formula  symmetry  system  method  remark  result
alpha-Al₂O₃  -  silver incorporated on the aluminum sublattice, charge +1, spin 1/2, about C1 symmetry, nucleus: O with 4 Al at 1.84 to 2.01 Å, 4.22 Å from the atom with the most spin  PBEsol on HSE06 geometries  -  isotropic ¹⁷O hyperfine coupling a -5.90 MHz; axial ¹⁷O hyperfine coupling b (A∥ = a + 2b) -3.85 MHz; quadrupole coupling eQVzz/h of ¹⁷O 2.02 MHz; net spin on the atom (in its Voronoi cell) 0.023 electrons
Hf1 O2  Pca2₁, orthorhombic  complex of an oxygen vacancy defect and carbon incorporated on the oxygen sublattice, charge +3, spin 1/2, on the O site with 3 Hf at a mean 2.10 Å and the O site with 4 Hf at a mean 2.18 Å, about C1 symmetry, nucleus: O with 1 C at 1.40 Å and 3 Hf at 2.07 to 2.61 Å, 1.4 Å from the atom with the most spin  r²SCAN on HSE06 geometries  the electron may be partly the host's own; in a test radical the isotropic part was over 25% off the all-electron value  isotropic ¹⁷O hyperfine coupling a -22.6 MHz; axial ¹⁷O hyperfine coupling b (A∥ = a + 2b) -16.9 MHz
β-Ga₂O₃  C2/m, monoclinic  complex of tin incorporated on the gallium sublattice and nitrogen incorporated on the oxygen sublattice, charge +1, spin 1/2, on the Ga site with 6 O at a mean 2.00 Å and the O site with 3 Ga at a mean 1.87 Å, about Cs symmetry, nucleus: O with 3 Ga at 1.85 to 1.98 Å, 2.66 Å from the atom with the most spin  DD-PBE0 on HSE06 geometries  -  isotropic ¹⁷O hyperfine coupling a -23.5 MHz; axial ¹⁷O hyperfine coupling b (A∥ = a + 2b) -10.2 MHz; quadrupole coupling eQVzz/h of ¹⁷O 5.25 MHz; net spin on the atom (in its Voronoi cell) 0.058 electrons
Hf1 O4 Si1  I4₁/amd, tetragonal  complex of boron incorporated on the silicon sublattice and boron incorporated on the silicon sublattice, charge -1, spin 1/2, about C1 symmetry, nucleus: O with 1 B at 1.45 Å and 2 Hf at 2.13 to 2.23 Å, 2.51 Å from the atom with the most spin  DD-PBE0 on HSE06 geometries  this charge is never the stable one  isotropic ¹⁷O hyperfine coupling a -3.04 MHz; axial ¹⁷O hyperfine coupling b (A∥ = a + 2b) -6.00 MHz; quadrupole coupling eQVzz/h of ¹⁷O -4.07 MHz; net spin on the atom (in its Voronoi cell) 0.032 electrons
Hf1 O4 Zr1  Pc, monoclinic  complex of titanium incorporated on the hafnium sublattice and lanthanum incorporated on the hafnium sublattice, polar orthorhombic phase, Hf and Zr in alternate (001) planes, charge 0, spin 1/2, about C1 symmetry, nucleus: O with 2 Hf at 2.05 to 2.13 Å and 1 Zr at 2.18 Å, 2.68 Å from the atom with the most spin  PBEsol on HSE06 geometries  a lower, rearranged state exists  isotropic ¹⁷O hyperfine coupling a -5.31 MHz; axial ¹⁷O hyperfine coupling b (A∥ = a + 2b) -10.4 MHz; quadrupole coupling eQVzz/h of ¹⁷O 0.75 MHz; net spin on the atom (in its Voronoi cell) 0.065 electrons
Mg1 O1  Fm3̄m, cubic  lithium incorporated on the magnesium sublattice, charge +1, spin 1, about Cs symmetry, nucleus: O with 5 Mg at 2.12 to 2.23 Å and 1 Li at 2.31 Å, with the most spin, mean of 2 alike  r²SCAN on HSE06 geometries  HSE06, which gave the structure, may spread the hole too far; in a test radical the isotropic part was over 25% off the all-electron value  isotropic ¹⁷O hyperfine coupling a -26.3 MHz; axial ¹⁷O hyperfine coupling b (A∥ = a + 2b) -30.8 MHz
Si2N2O  Cmc21  B on Si's site next to O on N's site, charge -1, spin 1/2, about C1 symmetry, nucleus: O with 2 Si at 1.60 to 1.64 Å, 2.92 Å from the atom with the most spin  r²SCAN on HSE06 geometries  this charge is never the stable one; in a test radical the isotropic part was over 25% off the all-electron value  isotropic ¹⁷O hyperfine coupling a -56.1 MHz; axial ¹⁷O hyperfine coupling b (A∥ = a + 2b) -8.68 MHz
rutile GeO₂  -  gold incorporated on the germanium sublattice, charge 0, spin 1/2, about C2h symmetry, nucleus: O with 2 Ge at 1.82 to 1.84 Å and 1 Au at 2.10 Å, 2.1 Å from the atom with the most spin, mean of 2 alike  DD-PBE0 on HSE06 geometries  -  isotropic ¹⁷O hyperfine coupling a -105 MHz; axial ¹⁷O hyperfine coupling b (A∥ = a + 2b) -34.2 MHz; quadrupole coupling eQVzz/h of ¹⁷O 8.57 MHz; net spin on the atom (in its Voronoi cell) 0.198 electrons
rutile SnO2  P42/mnm  Os on Sn's site, charge +3, spin 1/2, about D2h symmetry, nucleus: O with 1 Os at 1.89 Å and 2 Sn at 2.18 to 2.23 Å, 1.89 Å from the atom with the most spin, mean of 4 alike  DD-PBE0 on HSE06 geometries  -  isotropic ¹⁷O hyperfine coupling a -4.03 MHz; axial ¹⁷O hyperfine coupling b (A∥ = a + 2b) -9.70 MHz; quadrupole coupling eQVzz/h of ¹⁷O -2.95 MHz; net spin on the atom (in its Voronoi cell) 0.055 electrons
monoclinic ZrO2  P21/c  Ti on Zr's site next to Y on Zr's site, charge 0, spin 1/2, about C1 symmetry, nucleus: O with 3 Zr at 2.06 to 2.15 Å, 2.7 Å from the atom with the most spin  PBEsol on HSE06 geometries  a lower, rearranged state exists  isotropic ¹⁷O hyperfine coupling a -3.00 MHz; axial ¹⁷O hyperfine coupling b (A∥ = a + 2b) -7.08 MHz; quadrupole coupling eQVzz/h of ¹⁷O 0.57 MHz; net spin on the atom (in its Voronoi cell) 0.043 electrons
hexagonal La2O3  P-3m1  Y on La's site next to interstitial H, charge 0, spin 1/2, about Cs symmetry, nucleus: O with 1 Y at 2.24 Å, 3 La at 2.38 to 2.46 Å and 1 H at 2.56 Å, 2.56 Å from the atom with the most spin  HSE  this charge is never the stable one  isotropic ¹⁷O hyperfine coupling a -8.61 MHz; axial ¹⁷O hyperfine coupling b (A∥ = a + 2b) -6.72 MHz; quadrupole coupling eQVzz/h of ¹⁷O -0.43 MHz; field-gradient asymmetry η 0.47; net spin on the atom (in its Voronoi cell) 0.037 electrons; net s spin on the atom (in its PAW sphere) 0.001 electrons
bixbyite In2O3  Ia-3  Hf on In's site next to interstitial F, charge +1, spin 1/2, on the In site with 6 O at a mean 2.19 Å, about C1 symmetry, nucleus: O with 1 Hf at 2.15 Å and 3 In at 2.19 to 2.22 Å, 2.58 Å from the atom with the most spin  DD-PBE0 on HSE06 geometries  a lower, rearranged state exists  isotropic ¹⁷O hyperfine coupling a -6.36 MHz; axial ¹⁷O hyperfine coupling b (A∥ = a + 2b) -7.32 MHz; quadrupole coupling eQVzz/h of ¹⁷O -1.14 MHz; net spin on the atom (in its Voronoi cell) 0.038 electrons
zincite (ZnO)  -  complex of nitrogen incorporated on the oxygen sublattice and copper incorporated on the zinc sublattice, charge +3, spin 1/2, about Cs symmetry, nucleus: O with 4 Zn at 1.89 to 1.99 Å, 4.05 Å from the atom with the most spin  r²SCAN on HSE06 geometries  may be spin-contaminated; in a test radical the isotropic part was over 25% off the all-electron value  isotropic ¹⁷O hyperfine coupling a -0.94 MHz; axial ¹⁷O hyperfine coupling b (A∥ = a + 2b) -0.47 MHz
cubic Y₂O₃  -  complex of silicon incorporated on the yttrium sublattice and nitrogen incorporated on the oxygen sublattice, charge -1, spin 1/2, on the Y site with 6 O at a mean 2.28 Å, about C1 symmetry, nucleus: O with 4 Y at 2.22 to 2.38 Å, 2.38 Å from the atom with the most spin  DD-PBE0 on HSE06 geometries  this charge is never the stable one  isotropic ¹⁷O hyperfine coupling a -17.9 MHz; axial ¹⁷O hyperfine coupling b (A∥ = a + 2b) -3.20 MHz; quadrupole coupling eQVzz/h of ¹⁷O -0.97 MHz; net spin on the atom (in its Voronoi cell) 0.062 electrons
tetragonal SrTiO₃  -  complex of scandium incorporated on the titanium sublattice and sodium incorporated on the strontium sublattice, charge -1, spin 1/2, about C1 symmetry, nucleus: O with 2 Ti at 1.90 to 2.08 Å and 2 Sr at 2.64 to 2.67 Å, 2.6 Å from the atom with the most spin  PBEsol on HSE06 geometries  this charge is never the stable one; some of the distortion may be the host's own  isotropic ¹⁷O hyperfine coupling a -8.78 MHz; axial ¹⁷O hyperfine coupling b (A∥ = a + 2b) -19.5 MHz; quadrupole coupling eQVzz/h of ¹⁷O -2.05 MHz; net spin on the atom (in its Voronoi cell) 0.128 electrons
diamond (C)  -  complex of a substitutional oxygen dopant and a substitutional beryllium dopant, charge -1, spin 1/2, about Cs symmetry, nucleus: O with 2 C at 1.45 Å and 1 Be at 1.62 Å, part of the defect, 2.07 Å from the atom with the most spin  HSE  -  isotropic ¹⁷O hyperfine coupling a -173 MHz; axial ¹⁷O hyperfine coupling b (A∥ = a + 2b) -14.5 MHz; net spin on the atom (in its Voronoi cell) 0.096 electrons; net s spin on the atom (in its PAW sphere) 0.018 electrons; net p spin on the atom (in its PAW sphere) 0.064 electrons
alpha-quartz SiO2  P3221  B on Si's site next to S on O's site, charge +2, spin 1/2, about C1 symmetry, nucleus: O with 2 Si at 1.62 Å, 2.83 Å from the atom with the most spin  HSE  -  isotropic ¹⁷O hyperfine coupling a -14.9 MHz; axial ¹⁷O hyperfine coupling b (A∥ = a + 2b) -4.69 MHz; quadrupole coupling eQVzz/h of ¹⁷O -5.18 MHz; field-gradient asymmetry η 0.29; net spin on the atom (in its Voronoi cell) 0.031 electrons; net s spin on the atom (in its PAW sphere) 0.002 electrons
Ga1 In1 O4 Zn1  P2/m, monoclinic  rhodium incorporated on the gallium sublattice, Ga and Zn ordered in rows, charge -1, spin 1/2, about Cs symmetry, nucleus: O with 1 Ga at 1.81 Å, 2 Zn at 1.95 to 2.19 Å and 1 Rh at 2.09 Å, 2.09 Å from the atom with the most spin, mean of 2 alike  r²SCAN on HSE06 geometries  in a test radical the isotropic part was over 25% off the all-electron value  isotropic ¹⁷O hyperfine coupling a -3.73 MHz; axial ¹⁷O hyperfine coupling b (A∥ = a + 2b) -5.35 MHz
zircon-type ZrSiO₄  -  complex of a hydrogen interstitial defect and fluorine incorporated on the oxygen sublattice, charge +1, spin 1/2, about C1 symmetry, nucleus: O with 1 Si at 1.61 Å and 2 Zr at 2.20 to 2.23 Å, 2.2 Å from the atom with the most spin  DD-PBE0 on HSE06 geometries  this charge is never the stable one  isotropic ¹⁷O hyperfine coupling a 2.43 MHz; axial ¹⁷O hyperfine coupling b (A∥ = a + 2b) -2.79 MHz; net spin on the atom (in its Voronoi cell) 0.047 electrons